DFT results

| Compound | Space group | System | experimental value | Functional | Remark | Result |
|---|---|---|---|---|---|---|
| titania-B | - | sheared by +4.5% between the [001] and [010] axes | unstrained TiO2 (anatase, I41/amd): electron mass 1 m_e (single crystal) | GFN1-xTB (tight binding) | doubtful | mean electron effective mass 2.45 m_e |
| Ca3Mg | Cmcm | +0.75% uniaxial strain along [001] | - | r2SCAN meta-GGA | - | longest distance from Ca to its first shell of neighbours 4.298 Å; mean transverse strain -0.309 % |
| Y₃PdIn₅ | P6̄2m | uniaxial strain ε = -1.5% along [11̄00] | - | r2SCAN+SOC | - | volume 24 Å³/atom |
| Tl₂VCl₅Br | I4mm | - | - | vdW-DF2 | - | net magnetic moment 0.1 μB/atom |
| C₁₈H₈N₄O₂ | C2/m | uniaxial strain ε = -1% along [100] | - | r2SCAN+D3(BJ)-ATM | doubtful | mean electron effective mass 1.49 m_e |
| Ti₄Ni₄GeSi₃ | Pm | uniaxial strain ε = -0.5% along [100] | - | DFT-LDA | - | calculated band gap 0.0 eV |
| Ga₃AlNBi₃ | Pmm2 | - | - | HSE06 hybrid DFT | - | volume 25 Å³/atom |
| MnFe₄PdPt₂ | Pmmm | at the lattice parameters of MnFe₄PdNi₂ | - | DFT (PBEsol) | doubtful | mean distance to the nearest neighbour 2.477 Å; mean distance from the Pt site to its 12 nearest neighbours 2.572 Å |